Simulation summary

ordered Mg$_{0.75}$Zn$_{0.25}$O [P$\bar{4}$3m, cubic], (210)-oriented surface, outermost layer a half layer of Mg, subsurface 2 O, from the bulk band edges | DFT-HSE06 | electron affinity 1.9 eV
C$_{20}$H$_{26}$CoF$_{8}$N$_{4}$O$_{10}$ [P$\bar{1}$, triclinic], (110)-oriented surface, outermost layer a half layer of H, subsurface F (out of OFH), O (out of COH), H (out of H$_{2}$N), F (out of FH$_{2}$), COH (out of C$_{2}$OH), O, CoC$_{2}$, O, C$_{2}$O (out of C$_{2}$OH) and FH$_{2}$, from the bulk band edges | DFT-HSE06 | electron affinity 1.4 eV
HP-Bi$_{2}$O$_{3}$, (10$\bar{1}$0)-oriented surface, outermost layer O, subsurface O and BiO, from the bulk band edges | DFT-r2SCAN | electron affinity 3.1 eV
Na$_{3}$CoO$_{3}$ [P$\bar{1}$, triclinic], (100)-oriented surface, outermost layer Na, subsurface Na and 2 O, from the bulk band edges | r2SCAN+U | electron affinity 0.8 eV